S3TaTi [P21/m, monoclinic]
functional: DFT-r2SCAN
field gradient Vzz (Ti): -3.42 ×10²¹ V/m²
field gradient's asymmetry (Ti): 0.31
quadrupole coupling size (Ti): 20.4 MHz
highest NQR line (Ti): 4.33 MHz
field gradient Vzz (Ta): 11.1 ×10²¹ V/m²
field gradient's asymmetry (Ta): 0.94

I6InLiSr2 [R3, rhombohedral]
functional: r2SCAN+rVV10
field gradient Vzz (Li): 0.00 ×10²¹ V/m²
field gradient Vzz (In): 0.36 ×10²¹ V/m²
field gradient's asymmetry (In): 0.00
quadrupole coupling size (In): 6.69 MHz
highest NQR line (In): 1.11 MHz

Ga4Ru2Zr3 [C2/m, monoclinic]
functional: DFT-r2SCAN
field gradient Vzz (Ru): 6.09 ×10²¹ V/m²
field gradient's asymmetry (Ru): 0.78
quadrupole coupling size (Ru): 67.7 MHz
highest NQR line (Ru): 18.6 MHz

C10H9ClN2O4 [Pc, monoclinic]
functional: r2SCAN+rVV10
field gradient Vzz (Cl): 0.53 ×10²¹ V/m²
field gradient's asymmetry (Cl): 0.19
quadrupole coupling size (Cl): 1.04 MHz
highest NQR line (Cl): 0.526 MHz

Co2GaLa [R-3m, rhombohedral]
functional: DFT-r2SCAN
field gradient Vzz (La): -11.7 ×10²¹ V/m²
field gradient's asymmetry (La): 0.00
quadrupole coupling size (La): 58.2 MHz
highest NQR line (La): 12.5 MHz
field gradient Vzz (Co): 5.48 ×10²¹ V/m²
field gradient's asymmetry (Co): 0.00

TlCr2Br6 [P-31m]
functional: r2SCAN+U+rVV10
field gradient Vzz (Tl): -7.01 ×10²¹ V/m²
field gradient's asymmetry (Tl): 0.54
field gradient Vzz (Cr): 5.00 ×10²¹ V/m²
field gradient's asymmetry (Cr): 0.04
quadrupole coupling size (Cr): 18.1 MHz
highest NQR line (Cr): 9.08 MHz

Ca3Mg2 [Fdd2, orthorhombic]
functional: DFT-r2SCAN
field gradient Vzz (Mg): 0.35 ×10²¹ V/m²
field gradient's asymmetry (Mg): 0.88
quadrupole coupling size (Mg): 1.70 MHz
highest NQR line (Mg): 0.458 MHz

BMgRu [Fddd, orthorhombic]
functional: DFT-r2SCAN
field gradient Vzz (Mg): 2.83 ×10²¹ V/m²
field gradient's asymmetry (Mg): 0.54
quadrupole coupling size (Mg): 13.6 MHz
highest NQR line (Mg): 3.88 MHz
field gradient Vzz (Ru): 8.63 ×10²¹ V/m²
field gradient's asymmetry (Ru): 0.36